(001) Pd6CrTe2 surface (I-4m2, #119)
functional: r2SCAN
specific surface energy: 0.1 J/m2

ZrGe4O10 (P-1, #2)
functional: HSE06
computed band gap: 4.0 eV